First-principles data

compound & space group & theory & remark & Pugh's ductility index (B/G) & longitudinal elastic wave velocity (v$_l$) [km s⁻¹] & v$_t$ [km s⁻¹] & average elastic wave velocity v$_m$ [km s⁻¹] & Debye temperature θ$_D$ [K] & minimum phonon thermal conductivity [W/(m·K)] \\
\hline
delta-CsSnI$_3$ & - & r2SCAN+rVV10 & - & 2.03 & 2.35 & 1.28 & 1.43 & 121 & 0.22 \\
SrMnF$_6$ & R$\bar{3}$m & r2SCAN+U & - & 2.41 & 4.96 & 2.56 & 2.87 & 369 & 1.0 \\
Rb$_2$TaBr$_6$ & Fm$\bar{3}$m & r2SCAN+rVV10 & - & 3.13 & 2.29 & 1.09 & 1.22 & 115 & 0.25 \\
Ni$_9$MnVNb & R3m & r2SCAN meta-GGA & metallic, and in good metals electrons carry most of the heat & 2.32 & 6.23 & 3.26 & 3.64 & 482 & 1.4 \\